First-principles data

r²SCAN predicts that KAg2 (P63/mmc) has an atomic volume of 24.1 Å^3/atom.